Calculations on P21/c HfO2 with 18.8% of the cations replaced by Er, charge-balanced by O vacancies at 4.69% site concentration (fully relaxed Hf26Er6O61 supercell, one special quasi-random structure) with HSE06 on r2SCAN+rVV10 geometries (remark: not checked against measurements; the polar phase is strongly distorted; 4f levels left out) yield an energy of the highest filled state with respect to the polar Pca2_1 phase's, with the anions as the alignment reference of -0.05 eV and a conduction band minimum relative to that of the polar Pca21 phase (aligned at the anions) of -0.24 eV. With r2SCAN on HSE06 geometries, we obtain for a Re interstitial (Re_i) in diamond cubic Si (charge -1, spin 1, about Td symmetry, nucleus: Si with 4 Si at 2.31 to 2.39 Å and 1 Re at 2.46 Å, 2.46 Å from the atom with the most spin, mean of 4 alike) (remark: sensitive to the k-mesh) a Voronoi atomic spin population ρ of 0.159 electrons.